According to DFT (r2SCAN), tetragonal Ga2Sr3O6 (I4/mmm) has a hole polaron level depth (ε_pol − E_VBM) of 0.86 eV and a STH binding energy of 0.255 eV.
At the DFT (r2SCAN) level, rhombohedral GaScZnO4 (R3m) shows a hole polaron level depth (ε_pol − E_VBM) of 1.12 eV and a STH binding energy of 0.273 eV.
At the DFT (r2SCAN) level, orthorhombic Nb3NaO8 (Ibam) shows a hole polaron level depth (ε_pol − E_VBM) of 1.49 eV, a STH binding energy of 0.42 eV and an energy level above the VBM of a hole self-trapped on O of 1.49 eV.
According to r2SCAN+rVV10, orthorhombic Pb3O2Br2 (Pnma) has a hole polaron level depth (ε_pol − E_VBM) of 1.13 eV and a STH binding energy of 0.446 eV.
At the r2SCAN+rVV10 level, Sm2(CN2)3 (C2/m) shows a hole polaron level depth (ε_pol − E_VBM) of 0.92 eV and a STH binding energy of 0.37 eV.
According to DFT (r2SCAN), beta-MgMoO4 (C2/m) has a hole polaron level depth (ε_pol − E_VBM) of 2.33 eV and a STH binding energy of 0.75 eV.
According to DFT (r2SCAN), triclinic BiLaSrBaO6 (P-1) has a hole polaron level depth (ε_pol − E_VBM) of 1.70 eV and a STH binding energy of 0.58 eV.
According to DFT (r2SCAN), monoclinic Ti2La2SiO9 (C2/m) has a hole polaron level depth (ε_pol − E_VBM) of 2.03 eV and a STH binding energy of 0.753 eV.
At the DFT (r2SCAN) level, trigonal Ta2Zn4O9 (P-3c1) shows a hole polaron level depth (ε_pol − E_VBM) of 0.93 eV and a STH binding energy of 0.24 eV.
At the DFT (r2SCAN) level, rhombohedral InBi3O6 (R-3) shows a hole polaron level depth (ε_pol − E_VBM) of 1.16 eV and a STH binding energy of 0.47 eV.
At the DFT (r2SCAN) level, beta-NaFeO2-type MgSiN2 shows a hole polaron level depth (ε_pol − E_VBM) of 0.74 eV and a STH binding energy of 0.12 eV.
At the DFT (r2SCAN) level, BaZn2O3 (Immm) shows a hole polaron level depth (ε_pol − E_VBM) of 1.03 eV, a STH binding energy of 0.10 eV and an energy level above the VBM of a hole self-trapped on O of 0.00 eV.
At the DFT (r2SCAN) level, MgCdO2 (R-3m) shows a hole polaron level depth (ε_pol − E_VBM) of 0.81 eV and a STH binding energy of 0.25 eV.
According to r2SCAN+rVV10, monoclinic CsCOF3 (P21/c) has a hole polaron level depth (ε_pol − E_VBM) of 3.62 eV, a STH binding energy of 1.77 eV and a hole polaron migration barrier of 0.654 eV.
At the r2SCAN+rVV10 level, KCuO (I4/mmm) shows a hole polaron level depth (ε_pol − E_VBM) of 0.48 eV and a STH binding energy of 0.168 eV.
According to DFT (r2SCAN), hexagonal La2Si3O9 (P63/m) has a hole polaron level depth (ε_pol − E_VBM) of 2.06 eV and a STH binding energy of 0.76 eV.
According to DFT (r2SCAN), monoclinic Al10Si2O19 (Pm) has a hole polaron level depth (ε_pol − E_VBM) of 2.84 eV and a STH binding energy of 1.224 eV.
At the DFT (r2SCAN) level, rhombohedral MoMg3O6 (R3) shows a hole polaron level depth (ε_pol − E_VBM) of 2.09 eV and a STH binding energy of 0.90 eV.
According to r2SCAN+rVV10, monoclinic TeSO4 (Cc) has a hole polaron level depth (ε_pol − E_VBM) of 2.35 eV and a STH binding energy of 0.91 eV.
According to DFT (r2SCAN), cubic ZnMg3O4 (Pm-3m) has a hole polaron level depth (ε_pol − E_VBM) of 1.09 eV and a STH binding energy of 0.10 eV.
At the DFT (r2SCAN) level, alpha-UNa2O4 shows a hole polaron level depth (ε_pol − E_VBM) of 0.95 eV and a STH binding energy of 0.34 eV.
According to DFT (r2SCAN), rhombohedral AlLi3H6 (R-3) has a hole polaron level depth (ε_pol − E_VBM) of 0.90 eV and a STH binding energy of 0.355 eV.
At the DFT (r2SCAN) level, δ-SrSiO3 shows a hole polaron level depth (ε_pol − E_VBM) of 2.27 eV and a STH binding energy of 0.95 eV.
According to DFT (r2SCAN), monoclinic Nb4Na2O11 (Cc) has a hole polaron level depth (ε_pol − E_VBM) of 1.90 eV, a STH binding energy of 0.65 eV and an energy level above the VBM of a hole self-trapped on O of 1.90 eV.
At the DFT (r2SCAN) level, Li2BeGeO4 (I-4) shows a hole polaron level depth (ε_pol − E_VBM) of 2.33 eV and a STH binding energy of 0.82 eV.
According to DFT (r2SCAN), orthorhombic SnMg2GeN4 (Pmn21) has a hole polaron level depth (ε_pol − E_VBM) of 0.63 eV and a STH binding energy of 0.19 eV.
According to DFT (r2SCAN), zircon-type ScAsO4 has a hole polaron level depth (ε_pol − E_VBM) of 2.06 eV, a STH binding energy of 0.54 eV and an energy level above the VBM of a hole self-trapped on O of 2.06 eV.
At the DFT (r2SCAN) level, orthorhombic TiGa2O5 (Cmcm) shows a hole polaron level depth (ε_pol − E_VBM) of 1.85 eV and a STH binding energy of 0.614 eV.
According to r2SCAN+rVV10, palmierite-type V2Ba3O8 has a hole polaron level depth (ε_pol − E_VBM) of 1.86 eV and a STH binding energy of 0.645 eV.
At the r2SCAN+rVV10 level, monoclinic NaGeSbO5 (C2/c) shows a hole polaron level depth (ε_pol − E_VBM) of 2.05 eV and a STH binding energy of 0.774 eV.
At the r2SCAN+rVV10 level, L-SbOF (Pnma) shows a hole polaron level depth (ε_pol − E_VBM) of 1.28 eV and a STH binding energy of 0.21 eV.
At the r2SCAN+rVV10 level, monoclinic SnTeS (P21/c) shows a hole polaron level depth (ε_pol − E_VBM) of 0.35 eV and a STH binding energy of 0.03 eV.